DFT (PBEsol) gives cubic Ca2AuGa (Fm-3m) a density of states within about 0.2 eV of the Fermi energy of 0.534 states/eV per atom, an average band velocity magnitude at E_F of 7.796 10⁵ m/s, a G_Hill of 23.94 GPa, a Hill Young's modulus E_H of 61.96 GPa, a C11 of 66.08 GPa and a C12 of 42.15 GPa.

In the lab, V (bcc, Im-3m) shows a shear modulus of 46.8 GPa and a Young's modulus of 131 GPa (298 K). DFT (PBEsol) predicts that cubic V (Pm-3n) has a density of states within about 0.2 eV of the Fermi energy of 1.370 states/eV per atom, a G_Hill of 34.61 GPa, a Hill Young's modulus E_H of 98.07 GPa, a C11 of 240.7 GPa, a C12 of 174.3 GPa and a C44 of 35.59 GPa.

DFT (PBEsol) gives cubic Mg2LuAg (F-43m) (cell parameters taken from Mg2LaAg) a density of states within about 0.2 eV of the Fermi energy of 0.689 states/eV per atom, an average band velocity magnitude at E_F of 5.284 10⁵ m/s, a free-carrier plasma energy averaged over all directions of 4.914 eV and a direction-averaged ρλ of 12.90 10⁻¹⁶ Ω m².

LDA (VWN) gives hexagonal YMgGa (P6_3mc) (at 4 gigapascals) a density of states within about 0.2 eV of the Fermi energy of 0.447 states/eV per atom.

MS-PBEl gives tetragonal MgScTi2N (P4/mmm) a density of states within about 0.2 eV of the Fermi energy of 0.616 states/eV per atom.

r2SCAN+SOC gives tetragonal TaZnGe2 (P4/nmm) a density of states within about 0.2 eV of the Fermi energy of 0.425 states/eV per atom.

r2SCAN meta-GGA gives tetragonal LuCoPO (P4/nmm) (-0.75% (001) biaxial strain) a density of states within about 0.2 eV of the Fermi energy of 0.222 states/eV per atom, a near-E_F spin polarization of 36.79 %, a maximum spin magnetic moment on a single atom of 0.525 μ_B, a ΔE vs. the undeformed cell of 1.305 meV/atom and a mean in-plane normal stress in the tension-positive convention of -2.040 GPa.

DFT-LDA gives tetragonal ZrAlSe (P4/nmm) (cell parameters taken from ZrGaSe) a density of states within about 0.2 eV of the Fermi energy of 0.509 states/eV per atom.

r2SCAN meta-GGA predicts that NbMoCN (R3m) (on the lattice of NbZrCN) has a density of states within about 0.2 eV of the Fermi energy of 0.433 states/eV per atom and an average band velocity magnitude at E_F of 4.711 10⁵ m/s.

SCAN+rVV10 gives AgCu5 (P4/mmm) a density of states within about 0.2 eV of the Fermi energy of 0.284 states/eV per atom.

rVV10 predicts that trigonal NbMoS3Se (P3m1) (+1.5% strain along [11-20], no Poisson relaxation) has a density of states within about 0.2 eV of the Fermi energy of 0.534 states/eV per atom, a ΔE vs. the undeformed cell of 2.330 meV/atom and an axial stress under uniaxial loading (tensile positive) of 2.419 GPa.

HSE06 hybrid DFT gives tetragonal TiAgCu (I4mm) (cell parameters taken from ZrAgCu) a density of states within about 0.2 eV of the Fermi energy of 0.388 states/eV per atom, a near-E_F spin polarization of 21.59 % and a maximum spin magnetic moment on a single atom of 0.774 μ_B.

SCAN gives trigonal MoPt2Au2 (P-3m1) (under uniaxial strain of -1% in the [1-100] direction) a density of states within about 0.2 eV of the Fermi energy of 0.792 states/eV per atom.

HSE06 hybrid DFT predicts that Cu3Au-type Pt3Cd (cell parameters taken from Pt3Ag) has a density of states within about 0.2 eV of the Fermi energy of 0.764 states/eV per atom.

DFT-LDA gives cubic VNiSb (F-43m) (at 2.5 gigapascals) a density of states within about 0.2 eV of the Fermi energy of 1.050 states/eV per atom, an average band velocity magnitude at E_F of 1.230 10⁵ m/s, a near-E_F spin polarization of 77.90 % and a maximum spin magnetic moment on a single atom of 1.576 μ_B.

r2SCAN meta-GGA gives tetragonal Pd2CuSn (I4/mmm) (-4.5% (010) biaxial strain) a density of states within about 0.2 eV of the Fermi energy of 0.311 states/eV per atom, an average band velocity magnitude at E_F of 9.887 10⁵ m/s, a ΔE vs. the undeformed cell of 20.96 meV/atom and a mean in-plane normal stress in the tension-positive convention of -5.093 GPa.